* titanium(IV) oxide-II: derived from first-order quasi-harmonic phonons in HSE06 (with r2SCAN's k-mesh correction) thermal expansion anisotropy α$_{max}$ − α$_{min}$ over the three axes at 300 K (HSE06) 3.8 10⁻⁶/K